Crystal & Symmetry & Method & Bandgap (r2SCAN, SOC included) [eV] \\
\hline
Sn$_2$KI$_5$ & I4/mcm & r2SCAN + SOC & 1.49 \\
Rb2CuVSe4 & Fddd & r2SCAN + SOC & 1.19 \\
CaVO$_6$P & P2$_1$/c & r2SCAN + SOC & 2.65 \\
ZnGaAlTe2Se2 & C2 & r2SCAN + SOC & 1.75 \\